Computed values

According to r²SCAN, intermetallic PrCu2Al3 in P6/mmm has a density of 5.60 g/cm^3, an E_hull (compound itself excluded from the hull) of -20 meV/atom and a DOS at EF of 0.28 per eV per atom.
At the r²SCAN level, intermetallic YPdGa6 in P4/mmm shows a density of 6.96 g/cm^3, an E_hull (compound itself excluded from the hull) of 18 meV/atom, a cohesive energy Ec of 3.62 eV atom⁻¹ and a DOS at EF of 0.27 per eV per atom.
At the r²SCAN level, MnCoP8 (manganese cobalt phosphide) in C2/c shows a density of 4.10 g/cm^3, a cohesive energy Ec of 3.83 eV atom⁻¹ and a DOS at EF of 0.044 per eV per atom.
At the r²SCAN level, BaY2ZnTe5 in I4/mcm shows a density of 5.98 g/cm^3, an E_hull (compound itself excluded from the hull) of 148 meV/atom and a cohesive energy Ec of 3.99 eV atom⁻¹.
In the lab, GeO2 (phase not stated) shows a cohesive energy of 5.01 eV per atom (heats of formation). In the lab, GeO2 (tetragonal, P42/mnm) shows a density of 6.239 g/cm³ (298 K). According to r²SCAN, GeO2 in I-42d has a density of 3.62 g/cm^3, an E_hull (compound itself excluded from the hull) of 73 meV/atom and a cohesive energy Ec of 4.93 eV atom⁻¹.
At the r²SCAN+D4 level, Zr2PTe2 in R-3m shows a density of 6.12 g/cm^3, an E_hull (compound itself excluded from the hull) of -22 meV/atom and a DOS at EF of 0.33 per eV per atom.
At the r²SCAN level, HgNb6S8 (mercury niobium sulfide) in P-3 shows a density of 6.11 g/cm^3, an E_hull (compound itself excluded from the hull) of 15 meV/atom, a cohesive energy Ec of 5.36 eV atom⁻¹ and a DOS at EF of 0.51 per eV per atom.
As measured, SnO2 (P42/mnm) has a density of 6.95 g/cm³ (298 K) and a cohesive energy of 4.76 eV per atom (heats of formation). According to r²SCAN, SnO2 (tin oxide) in C2/m has a density of 6.68 g/cm^3, an E_hull (compound itself excluded from the hull) of 41 meV/atom and a cohesive energy Ec of 4.81 eV atom⁻¹.
At the r²SCAN level, intermetallic Ti3Bi in Pm-3n shows a density of 7.81 g/cm^3, an E_hull (compound itself excluded from the hull) of 5 meV/atom, a cohesive energy Ec of 4.27 eV atom⁻¹ and a DOS at EF of 0.52 per eV per atom.
According to r²SCAN, AlOF in P-6m2 has a density of 3.33 g/cm^3, an E_hull (compound itself excluded from the hull) of 119 meV/atom and a cohesive energy Ec of 5.88 eV atom⁻¹.
According to r²SCAN+U, Cs2TlNiO3 (cesium thallium nickel oxide) in P-1 has a density of 5.83 g/cm^3 and an E_hull (compound itself excluded from the hull) of 61 meV/atom.
Experiment gives Na2O2 (hexagonal, P-62m) a density of 2.6 g/cm³. According to rev-vdW-DF2, Na2O2 (sodium oxide) in P63/mmc has a density of 2.58 g/cm^3 and an E_hull (compound itself excluded from the hull) of 11 meV/atom.
According to PBEsol, YbNiC2 in Amm2 has a density of 9.16 g/cm^3 and a DOS at EF of 0.88 per eV per atom.
According to r²SCAN, Hf4Sb3Te5 in Pmm2 has a density of 9.21 g/cm^3, an E_hull (compound itself excluded from the hull) of 44 meV/atom, a cohesive energy Ec of 4.46 eV atom⁻¹ and a DOS at EF of 0.16 per eV per atom.
At the r²SCAN level, Mn6TeO12 in R-3 shows a density of 5.43 g/cm^3, an E_hull (compound itself excluded from the hull) of 64 meV/atom and a cohesive energy Ec of 4.77 eV atom⁻¹.
According to r²SCAN, Mn3NiSb4 in P63/mmc has a density of 7.32 g/cm^3, a cohesive energy Ec of 3.25 eV atom⁻¹ and a DOS at EF of 0.573 per eV per atom.